First-principles data

α-cristobalite SiO2(101) slab terminated with chlorine at 4.9 atoms/nm², reaction HfCl4 → HfCl3* + Cl* (opening one of the surface's Si-O bonds), slab cell with a surface area of 1.63 nm² by r2SCAN+rVV10 => d_Hf-O (new bond, product state) 1.92 Å, d_Cl-Si (new bond, product state) 2.03 Å
a-HfO2 (6.7 OH/nm²), reaction O-H* + HfCp2Cl2 → O-Hf(C5H5)Cl2* + CpH (HfCp2Cl2 = dichlorobis(cyclopentadienyl)hafnium), slab cell with a surface area of 1.19 nm² by r2SCAN+rVV10 (remark: one patch of a glass that a learned potential made) => d_Hf-O (new bond, product state) 1.88 Å
hydroxyl-terminated α-Al2O3(0001), 15.3 bridging OH per nm², reaction O-H* + O-HfCl3* → (O)2HfCl2* + HCl (later ligand exchange; following O-H* + HfCl4 → O-HfCl3* + HCl; the grafted Hf is bonded to one O and two OH of the surface), lateral cell area of 1.37 nm² by r2SCAN+rVV10 => r(Hf-O), bond formed, in the product geometry 1.95 Å
β-Si3N4(0001) with 6.0 × 10¹⁴ cm⁻² OH and 6.0 × 10¹⁴ cm⁻² NH, reaction O-H* + HfCp(OMe)3 → O-Hf(OMe)3* + CpH (HfCp(OMe)3 = (cyclopentadienyl)trimethoxohafnium), slab cell with a surface area of 1.50 nm² by r2SCAN+rVV10 (remark: the slab has a lower form) => d_Hf-O (new bond, product state) 1.96 Å
monoclinic ZrO2(-111), hydroxylated (4.5 bridging OH per nm²), reaction O-H* + HfCp2Me2 → O-Hf(C5H5)Me2* + CpH (HfCp2Me2 = bis(cyclopentadienyl)dimethylhafnium), slab cell with a surface area of 1.33 nm² by r2SCAN+rVV10 => d_Hf-O (new bond, product state) 2.03 Å